vacuum-separated ZrO2 (101) slab containing 8 cation planes and constructed from the non-centrosymmetric orthorhombic structure (space group Pca2_1), polar axis c, in-plane lattice relaxed, with areas as cut, with 1 × (OH⁻ added on the positive face and H⁺ added on the negative face) per 37 Å² cell by r2SCAN+rVV10 (remark: not checked against measurements) → average M–O_2c bond length on the negative polar face 1.98 angstrom, average net Bader charge of O with 2 cation neighbors at the P− surface -1.25 e, average M–O_3c bond length on the negative polar face 2.14 angstrom, average net Bader charge of O with 3 cation neighbors at the P− surface -1.32 e, average cation–OH bond length for 2-fold coordinated OH on the negative polar surface 2.23 angstrom, mean Bader charge of μ_2-OH on the face at the negative end of the polarization -0.71 e
amorphous HfO2 with 6.7 OH per nm², reaction C6H13S* + H* → HexSH at a full inhibitor layer of hexanethiol (bound by HexSH + OH* → C6H13S* + H2O; 4.2 per nm²), 1.19 nm² cell by transition-state theory on HSE06-D3(BJ)//r2SCAN+rVV10 (remark: r2SCAN+rVV10 missed its lab check on layers' densities and losses; one patch of a glass that a learned potential made; the loss may only thin the layer) → base-10 logarithm of the per-site net rate in s⁻¹ at 150 °C, assuming no competing reactions 3.9, base-10 logarithm of the per-site net rate in s⁻¹ at 250 °C, assuming no competing reactions 6.8, base-10 logarithm of the per-site net rate in s⁻¹ at 350 °C, assuming no competing reactions 8.7, base-10 logarithm of the per-site net rate in s⁻¹ at 450 °C, assuming no competing reactions 9.9
organosilicate glass (SiCOH) with CH3/Si = 2/3 (Si27C18O45H54 model), one triplet O2 molecule, most favorable site in one cell, center to nearest glass atom 2.82 Å before insertion, shortest contact after insertion 2.61 Å for O–H, no thermal motion by r2SCAN+rVV10 (remark: the glass is a bond-switching model; the search can miss sites where the gas takes an electron or reacts) → net AIM charge on the molecule -0.02 e, molecular spin moment ratio μ_mol/μ_free 0.99, guest molecule bond length 1.225 angstrom, greatest distance moved by any atom of the glass 0.15 angstrom, strain energy stored in the glass 0.00 eV
ligand-exchange intermediate for Ga(C2H5)3(g) + AlH3(g) → GaH(C2H5)2(g) + AlH2(C2H5)(g), in the singlet state, with the new bonds and those yet to be cleaved by PW6B95-D3(BJ)//ωB97X-D3(BJ) (remark: not checked against measurements) → ΔH_298 with respect to the isolated reactants -109.7 kJ mol⁻¹
the aqueous equilibrium [Pd(OH)(H2O)3]⁺ ⇌ [Pd(OH)2(H2O)2] + H⁺ by DLPNO-CCSD(T)/CBS//B3LYP-D4 plus ωB97M-V/SMD solvation with no outer waters and a literature proton hydration energy (remark: the same calculation in ωB97M-V/SMD missed its lab check; the method's mean absolute error on like measurements is 4.4 log units) → pKa (25 °C) 4.4
fcc Ir in Fm-3m, Mn on Ir's site by RPBE (remark: the same calculation in PBEsol missed its lab check) → isotropic elastic dipole (positive for lattice expansion) -3.4 eV
Al3Sc in Pm-3m, Sc monovacancy by PBEsol + defect scattering theory (remark: not checked against measurements) → specific residual resistivity (dilute limit) 13.4 μΩ cm per at.%
polar o-ZrO2 with 6.25% of the cations replaced by Zn and 3.12% of the O sites left vacant as compensation, fully relaxed, one Zr30Zn2O62 special quasirandom structure (SQS), single-domain, x_1 along the long axis and x_3 along P, with P referenced to fluorite by r2SCAN+rVV10 (remark: not checked against measurements) → piezoelectric coefficient e33 -1.02 C/m2, piezoelectric coefficient e31 -0.76 C/m2, piezoelectric coefficient e32 -1.52 C/m2, piezoelectric coefficient e15 0.00 C/m2, piezoelectric coefficient e24 0.84 C/m2
cubic BAs, interstitial Fe, charge state 0, 2 unpaired spins by PBEsol (partly with r2SCAN force constants) + T-matrix and Boltzmann transport (remark: the same calculation in r2SCAN missed its lab check; leaves out scattering by the defect's spin or reorientation; from a small supercell, whose images affect the defect strongly) → lattice contribution to the thermal conductivity at 300 K with 1 × 10¹⁷ defects per cm³ 1220 W/(m·K), lattice thermal conductivity κ_L (300 K, 1e18 defects/cm³) 1010 W/(m·K), lattice thermal conductivity (LTC) with 1 × 10^19 defects/cm^3 at T = 300 K 461 W/(m·K), κ_L at 300 K with 1 × 10²⁰ defects/cm³ 149 W/(m·K), κ_ph (T = 300 K, n_def = 1 × 10²¹ cm⁻³) 61.4 W/(m·K)
TiN(111), with a full layer of O in the places of the next N, and H on one O in three, full inhibitor layer of bis(dimethylamino)dimethylsilane (bound by SiMe2(NMe2)2 + H* → SiC4H12N* + C2H7N), 1.62 nm² cell, 1.8 molecules per nm² by optB88-vdW//r2SCAN+rVV10 (remark: r2SCAN+rVV10 missed its lab check on layers' densities and losses; sensitive to the site; some protons have moved; this layer may not form) → layer-averaged reaction energy per molecule -1.35 eV, energy change on re-adsorption of the most loosely bound inhibitor molecule -0.76 eV
gas-phase reaction SiCl3(OiPr) → SiCl3 + OiPr by ωB97M(2)//PBE0-D3(BJ) (remark: not checked against measurements) → bond dissociation enthalpy (BDE) at 298 K 505.1 kJ mol⁻¹
polar o-HfO2 with 12.5% of the cations replaced by Sc and 3.12% of the O sites left vacant as compensation, fully relaxed, one Hf28Sc4O62 special quasirandom structure (SQS), single-domain, x_1 along the long axis and x_3 along P, with P referenced to fluorite by DFT (r2SCAN) (remark: not checked against measurements) → piezoelectric coefficient e33 -0.87 C/m2, piezoelectric coefficient e31 -1.13 C/m2, piezoelectric coefficient e32 -1.03 C/m2, piezoelectric coefficient e15 -0.12 C/m2, piezoelectric coefficient e24 0.57 C/m2
amorphous mixed oxide of indium, gallium and zinc in the atomic proportions 5:1:6, O atom (bonded to 1 In, 1 Ga and 1 Zn; 2.94 Å from the defect) at interstitial H (charge -1; as H on metal; nearest metals Zn at 1.6 Å, In at 2.0 Å, Zn at 3.0 Å, Ga at 3.1 Å and Zn at 3.2 Å) by DFT (r2SCAN) (remark: such values missed their lab check; a learned potential made the glass; usually not the lowest form at this charge) → C_Q (e²qQ/h) of ¹⁷O 4.82 MHz, electric field gradient asymmetry parameter 0.56
gaseous TaF5(NH3), name: amminepentafluorotantalum by ωB97M-V//ωB97X-D3(BJ) (remark: not checked against measurements) → vertical IE 13.50 eV, adiabatic ionization energy (AIE) with the cation as a loose complex of fragments 10.73 eV, adiabatic electron affinity (AEA) 0.44 eV, vertical detachment energy (VDE) of the anion 1.28 eV
1-methoxy-2-methyl-2-propanol adsorbed on α-cristobalite SiO2(101) with 4.9 single silanols per nm², associative (non-dissociative) adsorption at 0.61 nm⁻² by HSE06-D3//r2SCAN+rVV10 (remark: the same calculation in r2SCAN+rVV10 missed its lab check) → adsorption energy E_ads (negative = exothermic) -1.10 eV
adsorbate-free Ru (0001) facet, N atom (bonded to 2 C and Ti) of intact adsorbed Ti(NMe2)4, coverage 0.99 × 10¹⁴ cm⁻² by PBEsol ΔSCF on r2SCAN+rVV10 geometries (remark: not checked against measurements; the hole is probably overscreened in this small cell; a charge-transfer final state, so the main line may lie higher) → N 1s binding energy shift with respect to N bound to 2 C and one Ti in gas-phase TDMAT (work function of the adsorbate-free surface added) 0.09 eV